When AgHg<sub>2</sub>Te<sub>2</sub>I (Cm) is calculated with HSE06 with spin-orbit coupling, the direct–fundamental bandgap difference ΔE<sub>g</sub> in HSE06 with SOC is 0.00 eV.
When thallium(I) phosphate (P6<sub>3</sub>) is calculated with HSE06 with spin-orbit coupling, the direct–fundamental bandgap difference ΔE<sub>g</sub> in HSE06 with SOC is 0.20 eV and the valley splitting energy at the top of the valence band with the HSE06 hybrid functional is 0.000 meV.
When Cd<sub>2</sub>PI (Pmc2<sub>1</sub>) is calculated with HSE06 with spin-orbit coupling, the direct–fundamental bandgap difference ΔE<sub>g</sub> in HSE06 with SOC is 0.00 eV, the overall proportion of VBM spin polarization along one axis from HSE06 is 98 % and the valley splitting energy at the top of the valence band with the HSE06 hybrid functional is 0.000 meV.
When ZnThTeO<sub>6</sub> (P312) is calculated with HSE06 with spin-orbit coupling, the direct–fundamental bandgap difference ΔE<sub>g</sub> in HSE06 with SOC is 0.09 eV and the valley splitting energy at the top of the valence band with the HSE06 hybrid functional is 84 meV.